DFT results

Q: What does HSE03 give for Co<sub>3</sub>In<sub>2</sub>Ge<sub>2</sub> [Immm, #71]?
A: The mean atomic volume is 14.8 Å^3/atom.

Q: What does DFT (PBEsol) give for PbZn<sub>4</sub>SSe<sub>4</sub> [I-4m2, #119]?
A: The mean atomic volume is 24.3 Å^3/atom.

Task: estimate the optB88-vdW result for L12 NbRu<sub>3</sub> [Pm-3m, #221] (-2.4% biaxial strain in the (111) plane) (remark: without LO-TO splitting).
Answer: maximum zone-center phonon frequency (no LO-TO splitting) 231 cm-1

Q: What does PET-OMat-S (machine-learned potential) give for Rh<sub>2</sub>PtGa [P4/mmm, #123] (on the lattice of Rh2PtSn)?
A: The lowest zone-centre optic mode frequency (negative when imaginary) is 73.24 cm-1.

Q: What does r2SCAN+rVV10 give for NiFeSe2 [P-4m2] (remark: not the ground state; doubtful)?
A: The lowest zone-centre optic mode frequency (negative when imaginary) is 105.2 cm-1.

Task: estimate the r2SCAN+SOC result for CrNb [Pm-3m, #221].
Answer: N(E) within ~0.2 eV of E<sub>F</sub> 0.860 states/eV per atom

Q: What does SevenNet-l3i5 (machine-learned potential) give for MnCo2Sn [Fm-3m] (-3% uniaxial strain along [110])?
A: The E(ε) − E(0) is 1.828 meV/atom and the axial stress under uniaxial loading (tensile positive) is -1.266 GPa.

Q: What does DFT-LDA give for BiGaSb<sub>2</sub>S<sub>6</sub> [R3m, #160]?
A: The formation energy per atom is -0.55 eV/atom.

Q: What does r2SCAN meta-GGA give for CsRb<sub>2</sub>InBr<sub>4</sub> [P2/m, #10] (+1.2% uniaxial strain along [010])?
A: The d<sub>max</sub> from Rb to its first coordination shell is 3.538 Å and the mean strain normal to the load axis is -0.453 %.

Q: What does r2SCAN meta-GGA give for FePtNi [I4mm, #107] (+2.4% biaxial strain in the (110) plane)?
A: The N(E) within ~0.2 eV of E<sub>F</sub> is 0.694 states/eV per atom, the average v<sub>F</sub> is 4.675 10⁵ m/s, the spin polarization near E<sub>F</sub> is -53.83 %, the largest atomic spin magnetic moment is 3.223 Bohr magnetons, the E(ε) − E(0) is 9.663 meV/atom and the average of the two in-plane principal stresses (tension taken as positive) is 4.652 GPa.

Q: What does HISS give for Mg<sub>3</sub>ZnO<sub>2</sub>S<sub>2</sub> [C2, #5]?
A: The aggregate shear-wave velocity V<sub>S</sub> is 3.340 km/s and the elastic-constant Debye temperature T<sub>D</sub> is 443.6 K.

Q: What does DFT (PBEsol) give for ZnTiN<sub>2</sub> [I-42d, #122] (+4.5% biaxial strain in the (001) plane)?
A: The E(ε) − E(0) is 21.29 meV/atom and the average of the two in-plane principal stresses (tension taken as positive) is 6.379 GPa.